Simulation summary

- reactant complex of the gas-phase oxidative addition NbHCp2 + HCl → NbH2Cp2Cl, triplet spin state: ωB97X-D3(BJ) length of the Cl–H bond that is cleaved in the reaction 1.33 Å, Cl–H Mayer BO (bond cleaved in the reaction) 0.83, separation of the niobium and chlorine atoms between which the reaction forms a bond 3.80 Å, Mayer bond order (MBO) of the Nb–Cl bond created during the reaction 0.09, separation of the niobium and hydrogen atoms between which the reaction forms a bond 2.65 Å, Mayer bond order (MBO) of the Nb–H bond created during the reaction 0.08